{"compound": "orthorhombic Sn2SSe", "space_group": "Pmn21", "method": "LDA", "electron effective mass m* [m_e]": 0.16}
{"compound": "WSe3", "space_group": "P-421m", "method": "r²SCAN", "electron effective mass m* [m_e]": 1.82}
{"compound": "tetragonal Mg2ZnCdO4", "space_group": "P-4m2", "system": "uniaxial strain ε = +1% along [110]", "method": "PBE+D3", "electron effective mass m* [m_e]": 0.25}
{"compound": "SrAl2HfO6", "space_group": "R32", "system": "on the lattice of BaAl2HfO6", "method": "r²SCAN", "electron effective mass m* [m_e]": 0.64}
{"compound": "tetragonal Ti3ZrO8", "space_group": "P-4m2", "method": "PBE", "electron effective mass m* [m_e]": 0.86}
{"compound": "thortveitite-type indium germanate", "space_group": "C2/m", "system": "uniaxial strain ε = -2.4% along [001]", "method": "PBE+D3", "electron effective mass m* [m_e]": 0.24}
{"compound": "rhombohedral Li9P2N", "space_group": "R-3m", "system": "ε_biax = -3% in the (10-10) plane", "method": "optB86b-vdW", "electron effective mass m* [m_e]": 0.36}
{"compound": "ScGe2SbTe5", "space_group": "P3m1", "system": "-1.5% biaxial strain in the (0001) plane", "method": "GLLB-SC", "remark": "doubtful", "electron effective mass m* [m_e]": 0.68}